Within LDA, NaBiTi2O6 [P4mm] (at 8 GPa) is found to have a cell parameter a of 5.329 Å, a c of 3.890 Å, a crystallographic density D_x of 6.368 g/cm3, a mean distance to the closest neighbouring atom of 1.948 Å, a shortest O nearest-neighbour distance of 1.775 Å and a maximum distance from O to its first-shell neighbors of 1.906 Å. Measurements on Na0.5Bi0.5TiO3 (alloy, rhombohedral perovskite, R3c) at ambient pressure find a density of 6.01 g/cm³ (ceramic, X-ray density, powder XRD Rietveld).
TiCrCN [R3m, rhombohedral] was studied in PBEsol (remark: doubtful: it includes the strain energy of another functional's geometry), where its E_form equals -0.83 eV/atom.